DFT results

CrB-type ZrSi with a smooth, uncontaminated (001) surface, (1×1) slab by LAK + Boltzmann transport (remark: the same calculation in r2SCAN missed its lab check on pure metals) → diffuseness 1 - p of electron scattering (share of drift momentum lost, 0 if specular) 0.339, added resistivity times thickness per surface of a thick film (averaged over current directions) 17.21 μΩ cm nm, added resistivity times thickness per surface of a thick film (current along [100]) 25.44 μΩ cm nm, added resistivity times thickness per surface of a thick film (current along [010]) 8.93 μΩ cm nm, diffuseness 1 - p of electron scattering (share of drift momentum lost, 0 if specular) (before relaxation) 0.237, added resistivity times thickness per surface of a thick film (if it were fully diffuse) 50.81 μΩ cm nm
O-vacancy defect near the interface of an amorphous HfO₂ film on amorphous InGaZnO₄, at a depth of 1.4 Å in amorphous InGaZnO₄ from interface 1, with 1 Ga and 2 Zn nearest neighbors by HSE06 (remark: one site in one model; the carrier is trapped on other atoms nearby; this method missed its lab check) → isotropic In-115 hyperfine coupling of the atom with the most spin (charge state +1) 2474.4 MHz
amorphous SiO₂ surface with an OH density of 4.1 nm⁻², reaction [C4H9O3P]H* + MoF6 → [C4H9O3P]MoF5* + HF at a full inhibitor layer of butylphosphonic acid (bound by BuPO3H2 + OH* → PC4H10O3* + H2O; 3.4 per nm²), less one molecule per cell,, lateral cell area: 1.45 nm² by r²SCAN+rVV10 (remark: not checked against measurements; a higher saddle may lie on the way; from a constrained structure, not a true saddle; one patch of a glass that a learned potential made; the products lie above the transition state; the slab has a lower form; the top may be a constrained point on the way into the layer) → transition-state energy (relative to the separated reactants) -0.18 eV
Al at the Σ11 (332)[1-10] symmetric tilt grain boundary in bcc Mo, substituting for Mo, 1.07 solute atoms per nm² by r2SCAN → shortest Al-Mo distance 2.55 Å, Bader charge of the Al solute 1.05 e, expansion normal to the boundary, relative to the clean one -0.02 Å